We ran r²SCAN on La3Hg2 in I4/mmm and found that its resistivity–mean free path product along the worst axis is 35.7 ×10⁻¹⁶ Ω m² and its current spin polarization is -11 %.
When Mn8Ge2B3 in Pmmn is calculated with r²SCAN, the density of states at the Fermi level is 0.32 per eV per atom.
We ran r²SCAN on Hf4N5 in I4/m and found that its density of states at the Fermi level is 0.16 per eV per atom.
We ran r2SCAN+rVV10 shifted to the HSE06 gap on Tl2HoErSe4 in P2/m and found that its b-axis refractive index at 589 nm is 2.92, its a-axis refractive index at 589 nm is 2.92 and its RI (λ = 589 nm, ⊥ ab plane) is 3.06.
We ran r²SCAN on Li2PdPb2 in Fddd and found that its bare Drude plasma energy is 5.25 eV, its minimum unscreened plasma energy over polarizations is 4.88 eV, its lowest plasmon energy is 11.72 eV, its localized surface plasmon resonance quality factor −ε1/ε2 at 633 nm is 0.60, its fraction of incident sunlight absorbed by an opaque specimen is 36 % and its daylight transmission at 10 nm thickness is 43 %.
When Na2Cu2Se3 in C2/m is calculated with r²SCAN, the plasma frequency ωp is 1.99 eV, the √⟨v_F²⟩ is 2.40 ×10⁵ m/s, the bulk resistivity × electron mean free path is 31.3 ×10⁻¹⁶ Ω m², the ħω_p,min is 1.22 eV, the maximum Drude plasma frequency is 2.83 eV and the ρ0λ along the best axis is 15.8 ×10⁻¹⁶ Ω m².
When C7H11NOS in P-1 is calculated with r2SCAN+rVV10, the electron effective mass at 16° from the a axis is 1.8 m0, the conduction-band effective mass 18° off the ac-plane normal is 3.9 m0 and the electron effective mass at 5° from c* is 23 m0.
We ran r²SCAN on Ca3PdPt8 in R-3m and found that its lightness in the CIE L*a*b* color space is 83, its CIELAB red-green coordinate a* is -2, its CIELAB b* is 7 and its chroma in the CIE L*a*b* colour space is 7.
When Hf2BiAs in P63/mmc is calculated with r²SCAN, the elastic constant C11 is 163 GPa, the elastic constant C12 is 79.4 GPa, the elastic constant C13 is 89.7 GPa, the elastic constant C33 is 182 GPa and the elastic constant C44 is 101 GPa.
When Sr3Zn2In2Ge4 in P-3m1 is calculated with r²SCAN, the per-atom electron population of the occupied Ge(4s) states is 1.6, the DOS-weighted average of E − EF over occupied Ge 4s states is -8.56 eV, the per-atom electron population of the occupied Ge(4p) states is 3.8 and the DOS-weighted average of E − EF over occupied Ge 4p states is -2.44 eV.
When Sc4Rh3Ga in P4/mmm is calculated with r²SCAN, the reflectance (λ = 450 nm) is 39 %, the reflectance (λ = 550 nm) is 45 %, the reflectance (λ = 633 nm) is 52 % and the reflectance (λ = 650 nm) is 53 %.
When La4In5 in P63/mcm is calculated with r²SCAN, the density of states at the Fermi level is 0.79 per eV per atom.
We ran r2SCAN+U on BaGa3Cr9O19 in P63mc and found that its electron DOS mass mde is 3.1 m0, its effective DOS Nc (T = 300 K) is 1.3e+20 per cm³, its energy distance to the next-lowest conduction band with the same spin orientation is 0.00 eV, its valence-band density-of-states effective mass is 14 m0, its NV (300 K) is 1.3e+21 per cm³ and its spacing between the uppermost valence band and the next one of like spin is 0.00 eV.
We ran r²SCAN on V3C in Cmcm and found that its average volume per atom is 10.7 Å^3/atom.
We ran HSE on Ba3TlBr in P21/m and found that its calculated band-gap energy is 0.00 eV.
We ran r²SCAN on CaCrCuAs2 in I-4m2 and found that its μ0M is 0.37 T and its spin polarisation at the Fermi level is 97 %.